DFT results

| Formula | Space group | Case | Theory | Remark | Result |
|---|---|---|---|---|---|
| a-InGaZnO (In:Ga:Zn = 5:1:6) | - | H atom (neighbours Zn at 1.75 Å (which has 3 O), Zn at 1.80 Å (4 O); nearest O at 2.55 and 2.75 Å) at interstitial H (charge -1; as H on metal; nearest metals Zn at 1.7 Å, Zn at 1.8 Å, Zn at 2.7 Å, Zn at 3.1 Å and Zn at 3.2 Å) | r2SCAN meta-GGA | such values missed their lab check, which had only other elements; a learned potential made the glass; usually not the lowest form at this charge; the sign means little, as η is near 1 | quadrupole coupling C_Q of ²H -0.031 MHz; field-gradient asymmetry η 0.95 |
| monoclinic HfO2 | P21/c | vacancy of O, charge 0, on the O site with 4 Hf at 2.14 to 2.25 Å, atom: O with 4 Hf at 2.11 to 2.29 Å, 2.5 Å from the defect | r2SCAN meta-GGA | the vacancy's electrons may be shared out unevenly | Bader charge of O (ground state) -1.37 e; change in the Bader charge of O (from the perfect crystal) -0.02 e |
| a-InGaZnO (In:Ga:Zn = 2:1:1) | - | O atom (bonded to 2 In, 1 Ga and 1 Zn; 2.71 Å from the defect) at an O vacancy holding one H (charge +1; as H on metal; the missing O was bonded to 1 In and 2 Ga; nearest metals Ga at 1.8 Å, In at 2.0 Å, Ga at 2.7 Å, Zn at 3.2 Å and In at 3.3 Å) | LAK on r2SCAN geometries | such values missed their lab check; a learned potential made the glass | quadrupole coupling C_Q of ¹⁷O -1.81 MHz |
| (111)-oriented silicon in which every top surface atom carries one H atom | - | etch step (*Si)SiHCl2 → *SiH + SiCl2(g) (SiCl2 leaving), in-plane cell area of 1.15 nm² | r2SCAN+rVV10 | - | Si-H distance at the transition state (a bond that the reaction forms) 1.84 Å; Si-H distance at the transition state (a bond that the reaction breaks) 1.65 Å; Si-Si distance at the transition state (a bond that the reaction breaks) 2.36 Å; lower bound on the transition state's imaginary frequency 334 cm-1 |
| Al at the Σ7 (321)[-111] symmetric tilt grain boundary in bcc Mo | - | Mo substitutional site, 1.8 Å off the boundary plane, 1 solute/0.93 nm² | r2SCAN meta-GGA | this method missed its lab check | segregation energy from a substitutional site in bulk Mo (negative if bound) -0.33 eV |
| the reaction Ru(CH2CHCHCH)* → Ru* + CH2CHCHCH* on Ru(0001) | - | - | RPBE//rev-vdW-DF2 | - | activation barrier from the adsorbed reactant 0.82 eV |
| cleavage of the BCl–AsH3 bond in gas-phase BCl(AsH3) | - | - | ωB97M-V//ωB97X-D3(BJ) | not checked against measurements; the neutral has a lower form | bond dissociation energy at 0 K 0.02 eV |
| rhombohedral lithium metaniobate | R3c | Sn_Nb defect | HSE06 hybrid DFT | a further charge may be stable; not checked against measurements | highest stable charge 3 e; lowest stable charge -1 e |
| amorphous SiO2 with 4.1 OH/nm² | - | tetrakis(dimethylamido)hafnium adsorbed on a full inhibitor layer of trimethoxy(propyl)silane (bound by Si(nPr)(OMe)3 + H* → SiC5H13O2* + CH4O; 2.8 per nm²), less one molecule per cell,, supercell area of 1.45 nm² | transition-state theory on HSE06-D3(BJ)//r2SCAN+rVV10 | not checked against measurements; one patch of a glass that a learned potential made; the slab has a lower form; with estimated vibrations | Arrhenius activation energy of molecular desorption (250 °C) 0.76 eV; log10 of the rate constant of molecular desorption in s⁻¹ (150 °C) 10.0; log10 of the rate constant of molecular desorption in s⁻¹ (250 °C) 11.8; log10 of the rate constant of molecular desorption in s⁻¹ (350 °C) 12.9 |
| reaction cyclo[CH2CHCHCHCHCH]* → C6H6* + H* on Si-terminated TiSi(210) (axes b < c < a) | - | - | r2SCAN+rVV10//rev-vdW-DF2 | the same calculation in rev-vdW-DF2 missed its lab check | activation barrier from the adsorbed reactant 0.50 eV |
| Al(N(CH3)2)2Cl adsorbed on Al-terminated RuAl(100) | - | - | optB88-vdW//rev-vdW-DF2 | the same calculation in rev-vdW-DF2 missed its lab check | adsorption energy (negative if bound) -3.27 eV; formation energy (against Al(s), CH4(g), NH3(g), HCl(g) and H2(g)) -1.40 eV |
| fcc iridium | Fm-3m | diffusion of the Co_Ir-V_Ir complex, path: the lowest for long-range travel | r2SCAN meta-GGA | the same calculation in PBEsol missed its lab check | migration volume (positive if pressure raises the barrier) 2.4 Å³; slope of the migration barrier with tensile biaxial strain in the (111) plane (minimum over orientations) -135 meV/%; slope of the migration barrier with tensile biaxial strain in the (111) plane (maximum over orientations) -60 meV/%; slope of the migration barrier with tensile strain under uniaxial stress along [100] (minimum over orientations) -138 meV/%; slope of the migration barrier with tensile strain under uniaxial stress along [100] (maximum over orientations) 32 meV/% |